Simulation summary

According to HSE06 hybrid DFT, Co5Al3 [Im-3m] has a DOS within ~0.4 eV of EF of 0.387 states/eV per atom, a degree of spin polarisation around EF of -34.98 % and a maximum local spin moment of 2.290 μB.

At the DFT (PBEsol) level, tetragonal Co2HfGa [P4/mmm, No. 123] shows a DOS within ~0.4 eV of EF of 0.735 states/eV per atom and a maximum zone-centre phonon frequency ω_max of the modelled cell of 239.5 cm^-1.

According to r2SCAN meta-GGA, ScPd2Zn3 [P4mm] has a DOS within ~0.4 eV of EF of 0.402 states/eV per atom.

According to r2SCAN-L, tetragonal Sc2AsN [P4/mmm, No. 123] has a DOS within ~0.4 eV of EF of 0.085 states/eV per atom.

According to MS2, Sn2Si4GeC [Cmm2] has a DOS within ~0.4 eV of EF of 0.116 states/eV per atom.

According to r2SCAN+D3(BJ), monoclinic ZrPdGa [Cm, No. 8] has a DOS within ~0.4 eV of EF of 0.624 states/eV per atom.

According to DFT (PBEsol), orthorhombic Bi4Te3O4 [Amm2, No. 38] has a DOS within ~0.4 eV of EF of 0.186 states/eV per atom.

According to TM, Fe6Sn3SiGe2 [Immm] has a DOS within ~0.4 eV of EF of 0.649 states/eV per atom.